First-principles data

With DFT (PBEsol), we obtain for the (100) face of orthorhombic Zr5Pd6Sn6Sb3 (space group P2221, #17) a surface energy of 0.16 J/m².

Calculations on tetragonal CaSn2Te3 (space group P4/mmm, #123) with DFT (r2SCAN) yield a volume of 32.6 Å³ per atom.

Calculations on rhombohedral AlTiO3 (space group R-3, #148) with DFT (r2SCAN) yield a formation energy of -3.19 eV per atom.

Calculations on the (010) surface of Mg16Cd7Sb2Te23 (space group P1) with DFT (r2SCAN) yield a surface energy of 0.28 J/m².

Calculations on tetragonal YBi2O6 (space group I4/mmm, #139) with r2SCAN+rVV10 yield a bulk modulus of 171 GPa.

Calculations on monoclinic TiNb2C2 (space group C2/c, #15) with DFT (r2SCAN) yield a magnetic moment of 0.00 μB per atom.

With DFT (r2SCAN), we obtain for trigonal Se8S (space group P3121, #152) a density of 4.20 g/cm³, an energy above competing phases of 19 meV/atom and a cohesive energy of 2.56 eV/atom.

With DFT (r2SCAN), we obtain for the (112) surface of ZrWMn (space group Imma) a surface energy of 2.56 J/m².

Calculations on MnGaO3 (space group Ibca) with DFT (r2SCAN) yield a shear modulus of 89 GPa and a Young's modulus of 233 GPa.

Calculations on BaSr2As2S6 (space group Cc) with DFT (r2SCAN) yield a density-of-states mass of the electrons of 6.07 mₑ, a density-of-states mass of the holes of 4.07 mₑ, an electrons' least distance to the next band, among the states near their edge of 0.01 eV, an electron mass in the lightest direction of 1.96 mₑ, an electron mass in the heaviest direction of 2.83 mₑ and a distance from the electrons' edge to the other spin's of 0.00 eV.

Calculations on rhombohedral BaPb2As2 (space group R-3m, #166) with vdW-DF3-opt2 yield a magnetic moment of 0.00 μB per atom.

With DFT (r2SCAN), we obtain for the (10-1) face of monoclinic K2SbOF5 (space group P21/m, #11) an ionization energy of 6.80 eV.

Calculations on the (110) face of cubic Bi3Mn3O11 (space group Pn-3, #201) with DFT (r2SCAN) (remark: may be polar) yield a surface energy of 1.10 J/m².

With DFT (r2SCAN), we obtain for orthorhombic Ba6Y6RhPd24Zn8 (space group Amm2, #38) a bulk modulus of 81 GPa.

With DFT (r2SCAN), we obtain for the (101) surface of HfSn4O10 (space group Pmma) a surface energy of 1.44 J/m².

With DFT (r2SCAN), we obtain for Tl4V2O7 (space group P-3m1) a formation energy of -1.88 eV per atom.

Calculations on Sc2CO (space group R-3m) with DFT (r2SCAN) yield a volume of 12.0 Å³ per atom.

Calculations on Hf9TiSnO21 (space group P-1) with DFT (r2SCAN) yield a bulk modulus of 182 GPa.

Calculations on alpha-cadmium diphosphide with DFT (r2SCAN) yield a formation energy of -0.20 eV per atom.

With DFT (PBEsol), we obtain for Nd5AgCdBi (space group Fmmm) a formation energy of -0.38 eV per atom.

With the study of doping limits (r2SCAN+rVV10, against HSE06's band edges), we obtain for orthorhombic BiIn2SbS6 (space group Pmn21, #31) a p-type doping limit above the valence-band top of 0.85 eV, a n-type doping limit below the conduction-band bottom of 0.18 eV and a higher doping limit of 0.85 eV.

Calculations on B2 IrGa with derived from r2SCAN, and from the RPA on the lowest face (on RPBE's orbitals, with r2SCAN's relaxation) yield a ratio of shear modulus times atomic spacing to surface energy by the RPA of 11.1.

With DFT (r2SCAN), we obtain for cubic Gd3GaO (space group Pm-3m, #221) a largest atomic moment of 7.01 μB, a magnetisation of 0.00 T, a size of the spin polarisation at Fermi level of 0.00 % and a lead of parallel spins over the best other order of -24 meV per magnetic atom.

Calculations on trigonal Al2Hf4N3 (space group P-3m1, #164) with DFT (r2SCAN) yield a density of 10.49 g/cm³, an energy above competing phases of 138 meV/atom, a cohesive energy of 6.53 eV/atom and a states at Fermi level of 0.34 per eV per atom.